DFT results

formula, symmetry, method, result
La2Ni3Ru, R-3m, DFT (r2SCAN), ε2^inter(0.5 eV) 61; ε2^inter(0.75 eV) 49; ε2^inter(1 eV) 44; ε2^inter(1.25 eV) 45; ε2^inter(1.5 eV) 42; ε2^inter(2 eV) 23
Sr₂AgSn₃ intermetallic, "Pmm2, No. 25", DFT (r2SCAN), DOS at the Fermi level 0.34 per eV per atom
LiVH₄P₄O₁₄, "P-1, No. 2", r²SCAN+U+rVV10, ΔE to next VB (same spin) 0.17 eV
Cu₂ZrTe₂S, "C2/m, No. 12", DFT (r2SCAN), volume per atom 23.6 Å³ per atom